We ran PET-MAD-S 1.6 (machine-learned potential) on Nb2TiN3 [I4/mmm, no. 139] and found that its volume is 10.4 Å³ per atom.
When NbTa5C2N4 [Cm, no. 8] is calculated with PBEsol, the density of states within about 0.4 eV of the Fermi level is 0.230 states/eV per atom.
When HfSi5N8 [Pm] is calculated with PBE, the density is 4.397 g/cm³, the mean distance to the nearest neighbour is 1.760 Å, the lattice constant a is 7.825 Å, the lattice constant b is 3.003 Å, the lattice constant c is 7.865 Å and the β of the conventional cell is 118.3 °.
When InSc2YN4 [Cm, no. 8] is calculated with PBE (remark: doubtful), the electron effective mass is 0.42 electron masses.
When Sn2Si3 [R3m, no. 160] is calculated with MS2, the theoretical band gap is 0.33 eV.
We ran PBE on Pd4Ni2Ge2Si [Pm, no. 6] and found that its volume is 14.3 Å³ per atom.
We ran PBE on MnZn2Si [Fm-3m, no. 225] (under 12 GPa) and found that its spin polarisation near the Fermi level is -38.64 % and its largest spin moment on one atom is 3.117 μB.
When Li2Cr3SeO8 [R-3m] is calculated with PBEsol (remark: doubtful), the density of states within about 0.4 eV of the Fermi level is 0.164 states/eV per atom and the spin polarisation near the Fermi level is 99.75 %.